## Fe-Co-Ni compound FeCoNi, (010) film, thickness ≈ 9 Å, indices referred to the ordered cell, Mn substituted for the outermost Fe
PBEsol results
density of states within about 0.2 eV of the Fermi level: 1.200 states/eV per atom
spin polarisation near the Fermi level: -52.31 %
largest spin moment on one atom: 3.182 μB

## Au in Im-3m, (110) surface, 7.0 Å film
PBE results
surface energy: 0.8 J/m²
experimental value: Au (Fm-3m): mean surface energy = 1.41 J/m² (at melting point, in vacuum, zero creep)

## triclinic HfGe3Si4O16 in P1
PBEsol results
remark: doubtful
hole mass (harmonic mean over directions): 5.888 m_e

## In2Ga3AlAs6 in Cm
r²SCAN results
remark: doubtful: it includes the strain energy of another functional's geometry
formation energy: -0.4 eV per atom